rhombohedral BaTiO$_{3}$ (R3m), $\mathrm{Y_{Ti}}$, chemical potentials referenced to the elemental phases; r2SCAN with HSE06 band edges (remark: not checked against measurements); ΔH$_{f}$ (E$_{F}$ = E$_{VBM}$ + E$_{g}$/2): 0.80 eV; favoured charge state with the Fermi energy at the middle of the band gap: -1 e
Si-Si bond cleavage in Si(OH)$_{3}$-Si(SiH$_{3}$)$_{3}$ (a cluster model of silicon) by OH⁻ in aqueous solution, with 3 extra explicit water molecules and 1 M etchant, via an associative route; r2SCAN-D4/SMD//B3LYP-D4 (remark: this method missed its lab check); activation free energy at 25 °C (largest rise from the reactants or any earlier minimum): 58.4 kJ mol⁻¹; lg(k/s⁻¹) per bond from Eyring theory at 25 °C and c(etchant) = 1 mol/L: 2.6
monoclinic HfO2 (P21/c), W on Hf's site next to interstitial H, net spin 0 μB at charge +3 and 1 μB at charge +2; DFT-HSE06 (remark: the pair isn't bound at some charges; such energies were too low in their lab check); E$_{em}$^vert (e⁻ capture, initial q = +3): 2.16 eV; vertical photoionization energy for electron emission from charge state +2: 4.00 eV
amorphous indium zinc oxide with an atomic In:Zn ratio of 1:2, O atom (neighbours In at 2.06 Å (which has 5 O), In at 2.08 Å (4 O), In at 2.09 Å (5 O)), non-defective cell, melt-quench realization 2, spectrum broadened by 1 eV, photon energies calibrated using the experimental ZnO peak; r2SCAN with half a core hole (remark: such values missed their lab check; a learned potential made the glass); O K-edge onset energy (σ = 0.25 Mb): 531.37 eV; O K-edge absorption centroid position in the 528–548 eV window: 538.28 eV; photon energy of the 1st of 2 absorption maxima at the oxygen K edge: 533.4 eV; O K-edge absorption peak energy (2nd of 2 peaks): 537.0 eV
beta-Ga2O3 (C2/m), Ag on Ga's site, charge +2, on the Ga site with 6 O at 1.94 to 2.07 Å, atom: Ga with 4 O at 1.83 to 1.89 Å, 3.4 Å from the defect; HSE06 ΔSCF on r2SCAN geometries (remark: such values missed their lab check, which had only other elements); Ga 2p core-level shift relative to the same site in the perfect crystal: 0.79 eV; Ga 2p BE shift referenced to the mean over Ga sites in the pristine host: 0.84 eV
the aqueous cleavage of the Si-O bond of Si(OH)F2-OSiH3 (a cluster model of SiO2) by H3PO4, 1 further explicit water, etchant at 1 mol/L, associative path; ωB97M-V/C-PCM//B3LYP-D4 (remark: this method missed its lab check; in ωB97M-V/SMD it lies below a neighboring minimum, so is no barrier from that side); activation free energy from the separated reactants to the first transition state (Si–O bond formation) at 25 °C: 24.9 kJ mol⁻¹; Gibbs free energy change from the isolated reactants to the second transition state (hydrogen transfer) at 25 °C: 53.7 kJ mol⁻¹
single W adatom at a triangular-microfacet step edge (B step) on the (111) face of Al; r2SCAN+rVV10 (remark: the adatom is metastable, as it's lower once it enters or rearranges the surface; the adatom is partly embedded, or the surface buckles under it); total-energy difference, adatom at the base of the step minus adatom on the terrace: -1.919 eV
Pd$_{2}$Al$_{3}$ (P$\bar{3}$m1), freestanding 0.74-nm-diameter nanowire oriented along the [10$\bar{1}$0] direction, 20 atoms/cell, cell formula Al$_{12}$Pd$_{8}$, 300 K, I ∥ wire axis; DFT-r2SCAN (remark: not checked against measurements; partly reconstructed from the ideal cut; a lower structure may have been missed); ballistic-limit conductance (chemical potential shift Δμ = -0.2 eV): 1.07 G₀; ballistic-limit conductance (chemical potential shift Δμ = -0.1 eV): 1.22 G₀; ballistic-limit conductance (chemical potential shift Δμ = +0.1 eV): 3.23 G₀; ballistic-limit conductance (chemical potential shift Δμ = +0.2 eV): 2.56 G₀
(0001) slab in vacuum with 7 cation layers cleaved from bulk wurtzite GaN (space group P6_3mc), 2×2 cell, 3 pairs of OH⁻ (+ face) and H⁺ (− face), 1 Ga → Al per 35 Å² cell, dopants in the outermost cation plane at the + face; one-shot HSE06 on r2SCAN+rVV10 orbitals and geometries (remark: the same calculation in r2SCAN+rVV10 missed its lab check); Al segregation energy with respect to the middle of the slab (negative values favor segregation): -0.516 eV per Al
pristine surface of amorphous Al$_{2}$O$_{3}$, surface Al atom (bonded to 5 O; 2.4 Å below the adsorbate-free surface's top heavy atom) beside intact adsorbed AlCl3, areal coverage of 0.90 per square nanometer; PBEsol ΔSCF on r2SCAN+rVV10 geometries (remark: its lab check passed, but had no case like this; one small patch, and a learned potential made the glass; partly dissociated, with a bond stretched by over 18%; its calibration, in a metal, may not carry over; a bond of the surface opens); Al 2p3/2 BE (vs. E$_{vac}$ of the adsorbate-free surface, one-point calibration to experiment): 80.21 eV
interface model of monoclinic HfO$_{2}$(001) on a-SiO$_{2}$, interstitial H (charge +1; 0.6 Å into the amorphous SiO2 from the interface; nearest its centre are H at 0.0 Å, O at 1.0 Å and O at 1.4 Å) in a stack; PBEsol on HSE06 geometries (remark: atoms' shifts narrowly missed their lab check; one small model of the interface); initial-state O 1s binding energy shift due to the defect, for a single atom 1.0 Å from the defect centre: 2.06 eV; initial-state O 1s binding energy shift due to the defect, for a single atom 1.4 Å from the defect centre: 0.84 eV; initial-state Si 2p binding energy shift due to the defect, for a single atom 2.1 Å from the defect centre: 1.05 eV; initial-state Si 2p binding energy shift due to the defect, for a single atom 2.3 Å from the defect centre: 0.48 eV; initial-state Hf 4f binding energy shift due to the defect, for a single atom 2.4 Å from the defect centre: 0.76 eV; initial-state O 1s binding energy shift due to the defect, for a single atom 2.4 Å from the defect centre: 0.75 eV
the aqueous cleavage of the Sn-O bond of Sn(OH)3-OGa(OH)2(H2O) (a cluster model of an oxide of In, Ga, Zn or Sn, such as IGZO or ITO) by HF, 3 further explicit waters, etchant at 1 mol/L, a path on which the metal first binds the new group; ωB97M-V/SMD//B3LYP-D4 (remark: this method missed its lab check; includes the metal's uptake of water; the metal may hold too few waters; forms with a further bridge, which can be much lower, were left out); relative electronic energy of the pre-reactive complex (separated reactants set to zero): -155.6 kJ mol⁻¹; TS1 electronic energy relative to infinitely separated reactants (Sn-F bond forming, H transferring): -112.1 kJ mol⁻¹; electronic energy ΔE$_{el}$ of the second TS (H transfer with rupture of the Sn–O bond) referenced to the infinitely separated reactants: -126.6 kJ mol⁻¹